Calculated properties

Se1 Si2 Te1 Zr2 (P4mm), +1% (110) biaxial strain; PBEsol; density of states within about 0.2 eV of the Fermi energy 0.100 states/eV per atom; E(ε) − E(0) 2.500 meV/atom; average of the two in-plane principal stresses (tension taken as positive) 1.995 GPa
C2 Mg1 P1 Ti4 (P-6m2); PBEsol; density of states within about 0.2 eV of the Fermi energy 0.743 states/eV per atom; Voigt–Reuss–Hill shear modulus 41.42 GPa; Hill Young's modulus E<sub>H</sub> 112.0 GPa; C<sub>11</sub> 242.1 GPa; C<sub>12</sub> 87.63 GPa; C<sub>13</sub> 62.33 GPa
A15 V<sub>3</sub>Au, +1.2% (001) biaxial strain; PBEsol+SOC (remark: doubtful: the average over energy may be far from the value at the Fermi level itself, and can even change the other way); density of states within about 0.2 eV of the Fermi energy 1.809 states/eV per atom
N3 Nb1 V1 Zr1 (P3m1), lattice fixed to that of ZrTiNbN<sub>3</sub>; revTPSS; density of states within about 0.2 eV of the Fermi energy 0.626 states/eV per atom
Al3 Ga2 Ti1 (P-4m2); r²SCAN+SOC; density of states within about 0.2 eV of the Fermi energy 0.364 states/eV per atom
In1 Pt1 Rh1 Ti1 (I-4m2), lattice fixed to that of ScRhPtIn; HSE12s; density of states within about 0.2 eV of the Fermi energy 0.299 states/eV per atom; average Fermi velocity 3.461 10⁵ m/s
MgZr3N (Pmmm), -3.6% uniaxial strain along [100]; HISS; density of states within about 0.2 eV of the Fermi energy 0.371 states/eV per atom; E(ε) − E(0) 19.00 meV/atom; uniaxial stress σ (positive in tension) -8.873 GPa
Cd1 Si1 Sr2 (Amm2); LDA; density of states within about 0.2 eV of the Fermi energy 0.743 states/eV per atom; average Fermi velocity 2.156 10⁵ m/s
C54 TiSi2 (Fddd), +0.8% biaxial strain in the (100) plane; HSEsol; density of states within about 0.2 eV of the Fermi energy 0.292 states/eV per atom
Ta2NbAsP2 (Amm2), -3% uniaxial strain along [001]; rev-vdW-DF2; density of states within about 0.2 eV of the Fermi energy 0.150 states/eV per atom; E(ε) − E(0) 9.676 meV/atom; uniaxial stress σ (positive in tension) -6.250 GPa
Ag1 Zn1 Zr1 (P4/nmm); r²SCAN+SOC; density of states within about 0.2 eV of the Fermi energy 0.592 states/eV per atom
Ga5 N4 Sb1 (R3m); LDA (remark: doubtful); density of states within about 0.2 eV of the Fermi energy 0.136 states/eV per atom
TiMo3N4 (P-3m1); PBEsol (remark: doubtful: the average over energy may be far from the value at the Fermi level itself, and can even change the other way); density of states within about 0.2 eV of the Fermi energy 0.419 states/eV per atom
Sn5 Sr1 (P6/mmm), lattice fixed to that of SrIn<sub>5</sub>; SOGGA11; density of states within about 0.2 eV of the Fermi energy 0.506 states/eV per atom
Ag1 Si1 Sr1 (P6<sub>3</sub>/mmc), lattice fixed to that of SrCuSi; r²SCAN (remark: doubtful: the average over energy may be far from the value at the Fermi level itself, and can even change the other way); density of states within about 0.2 eV of the Fermi energy 0.449 states/eV per atom
Al1 Co3 Pt2 (P2/m); r²SCAN (remark: doubtful: the cell isn't fully relaxed); density of states within about 0.2 eV of the Fermi energy 0.773 states/eV per atom; spin polarisation in the vicinity of the Fermi level -59.52 %; maximum site-projected spin moment 1.986 μ_B